First-principles data

When Co₄Cu (space group Cm, No. 8) is calculated with PBEsol, the shortest distance from Cu to its first shell of neighbours is 2.457 Å and the longest distance from Cu to its first shell of neighbours is 2.488 Å.